## HfF4(100), reaction Hf* + 4 F* + 2 CO(g) → Hf vacancy + HfF4(CO)2(g) at a top Hf atom (originally bonded to 6 F), 1.52 nm² cell
r2SCAN+rVV10 results
remark: not checked against measurements
overall reaction energy per atom removed: 2.99 eV

## α-AlF3(01-12) at its fivefold-coordinated site, reaction Al* + 3 F* + 2 HCl(g) → Al vacancy + AlFCl2(g) + 2 HF(g) at a top Al atom (originally bonded to 5 F), 1.92 nm² cell
HSE06-D3(BJ)//r2SCAN+rVV10 results
remark: r2SCAN+rVV10 missed its lab check on which materials etch
overall reaction energy per atom removed: 5.54 eV

## amorphous HfF4, reaction Hf* + 4 F* + 2 HI(g) → Hf vacancy + HfF2I2(g) + 2 HF(g) at a top Hf atom (originally bonded to 6 F), 1.39 nm² cell
RPBE//r2SCAN+rVV10 results
remark: r2SCAN+rVV10 missed its lab check on which materials etch; one site of one small amorphous model
overall reaction energy per atom removed: 1.43 eV

## GaF3 bulk phase (space group R-3c), etch reaction GaF3(s) + 2 HI(g) → GaFI2(g) + 2 HF(g)
HSE06-D3(BJ)//r2SCAN+rVV10 results
remark: only r2SCAN+rVV10 has a lab check's verdict
overall reaction energy per atom removed: 1.14 eV

## fluorinated wurtzite ZnO(10-10), with 11.9 F per nm², reaction Zn* + 2 F* + Hhfac(g) → Zn vacancy + ZnF(hfac)(g) + HF(g) at a top Zn atom (originally bonded to 4 F and 1 O), 1.34 nm² cell
RPBE//r2SCAN+rVV10 results
remark: r2SCAN+rVV10 missed its lab check on which materials etch; the surface is metastable, as it has a lower form
overall reaction energy per atom removed: 1.17 eV

## (10-14) CoCl2, reaction Co* + 2 Cl* + 2 H(Me2amd)(g) → Co vacancy + Co(Me2amd)2(g) + 2 HCl(g) (Me2amd = N,N'-dimethylacetamidinate) at a top Co atom (originally bonded to 5 Cl), 1.49 nm² cell
HSE06-D3(BJ)//r2SCAN+rVV10 results
remark: r2SCAN+rVV10 missed its lab check on which materials etch; another spin state is close in energy
overall reaction energy per atom removed: 3.98 eV

## amorphous Al2O3 with 7.2 F/nm², reaction Al* + 3 F* + 3 H(Me2amd)(g) → Al vacancy + Al(Me2amd)3(g) + 3 HF(g) (Me2amd = N,N'-dimethylacetamidinate) at a top Al atom (originally bonded to 2 O and 2 F), 1.11 nm² cell
r2SCAN+rVV10 results
remark: this method missed its lab check on which materials etch; one patch of a glass that a learned potential made; the surface is metastable, as it has a lower form
overall reaction energy per atom removed: 4.26 eV

## β-ZrF4(-111), reaction Zr* + 4 F* + HCOOH(g) → Zr vacancy + ZrF3(HCOO)(g) + HF(g) at a top Zr atom (originally bonded to 6 F), 1.80 nm² cell
HSE06-D3(BJ)//r2SCAN+rVV10 results
remark: r2SCAN+rVV10 missed its lab check on which materials etch
overall reaction energy per atom removed: 2.65 eV